DFT results

gas-phase reaction Zr(NH2)(OMe)3 → Zr(OMe)3 + NH2 by a collision-limit estimate on CCSD(T)//PBE0-D3(BJ) (remark: not checked against measurements) -> maximum possible log10 k∞ at 200 °C, k∞ in s⁻¹ -26.0, maximum possible log10 k∞ at 300 °C, k∞ in s⁻¹ -18.2, maximum possible log10 k∞ at 400 °C, k∞ in s⁻¹ -12.8
gas-phase reaction Ga(mmp)3 → Ga(mmp)2 + mmp, mmp: 1-methoxy-2-methyl-2-propoxo by a collision-limit estimate on PBE0-D3(BJ) (remark: not checked against measurements) -> maximum possible log10 k∞ at 200 °C, k∞ in s⁻¹ -20.2, maximum possible log10 k∞ at 300 °C, k∞ in s⁻¹ -12.8, maximum possible log10 k∞ at 400 °C, k∞ in s⁻¹ -7.7
gas-phase reaction RhCp(CO)(PMe3) → RhCp(CO) + PMe3 by a collision-limit estimate on ωB97M(2)//PBE0-D3(BJ) (remark: not checked against measurements; a ground state's spin is unsure) -> maximum possible log10 k∞ at 200 °C, k∞ in s⁻¹ -10.5, maximum possible log10 k∞ at 300 °C, k∞ in s⁻¹ -5.3, maximum possible log10 k∞ at 400 °C, k∞ in s⁻¹ -1.7
gas-phase reaction MoF5(NMe2) → MoF5 + NMe2 by a collision-limit estimate on ωB97M(2)//PBE0-D3(BJ) (remark: not checked against measurements) -> maximum possible log10 k∞ at 200 °C, k∞ in s⁻¹ -3.8, maximum possible log10 k∞ at 300 °C, k∞ in s⁻¹ 0.4, maximum possible log10 k∞ at 400 °C, k∞ in s⁻¹ 3.3
gas-phase reaction Se(hmds)2 → Se(hmds) + hmds, hmds: bis(trimethylsilyl)amido by a collision-limit estimate on r2SCAN-D4//PBE0-D3(BJ) (remark: not checked against measurements) -> maximum possible log10 k∞ at 200 °C, k∞ in s⁻¹ -0.3, maximum possible log10 k∞ at 300 °C, k∞ in s⁻¹ 3.7, maximum possible log10 k∞ at 400 °C, k∞ in s⁻¹ 6.5
gas-phase reaction GeH3(OiPr) → GeH3 + OiPr by a collision-limit estimate on CCSD(T)//PBE0-D3(BJ) (remark: not checked against measurements) -> maximum possible log10 k∞ at 200 °C, k∞ in s⁻¹ -22.9, maximum possible log10 k∞ at 300 °C, k∞ in s⁻¹ -15.7, maximum possible log10 k∞ at 400 °C, k∞ in s⁻¹ -10.6
gas-phase reaction AuCl(NCMe) → AuCl + MeCN, NCMe: acetonitrile by a collision-limit estimate on r2SCAN-D4//PBE0-D3(BJ) (remark: not checked against measurements) -> maximum possible log10 k∞ at 200 °C, k∞ in s⁻¹ -3.9, maximum possible log10 k∞ at 300 °C, k∞ in s⁻¹ -0.1, maximum possible log10 k∞ at 400 °C, k∞ in s⁻¹ 2.5
the gas-phase reaction MnCp(CO)2(N2) → MnCp(CO)2 + N2 by a collision-limit estimate on PBE0-D3(BJ) (remark: not checked against measurements; a ground state's spin is unsure) -> maximum possible log10 k∞ at 200 °C, k∞ in s⁻¹ 8.9, maximum possible log10 k∞ at 300 °C, k∞ in s⁻¹ 10.6, maximum possible log10 k∞ at 400 °C, k∞ in s⁻¹ 11.8